Calculated properties

DFT-r2SCAN run on (221) B2 TiRe surface finished: surface energy σ = 3.14 J m⁻²
PET-MAD, harmonic, on a structure that the potential relaxed and DFT didn't run on BaLaO2 in R-3m finished: MLIP-predicted lowest ω_opt(Γ) (< 0 if imaginary) = 92 cm⁻¹, highest zone-centre mode wavenumber from an ML force field neglecting LO/TO splitting = 271 cm⁻¹, lowest phonon frequency at cell-doubling wavevectors from a machine-learning potential (negative if imaginary) = 62 cm⁻¹, most negative phonon frequency (MLIP, 0 if no imaginary modes) = 0 cm⁻¹, upper limit of the phonon spectrum predicted by an ML potential = 279 cm⁻¹, first moment of the normalised phonon DOS from a machine-learned potential = 177 cm⁻¹
DFT-r2SCAN run on Ba3YInSb4 in Pnma finished: cell volume per atom = 38.3 Å³ per atom
r2SCAN+rVV10 run on Au2RuSe2 in P1, no spin finished: cell volume per atom = 18.8 Å³ per atom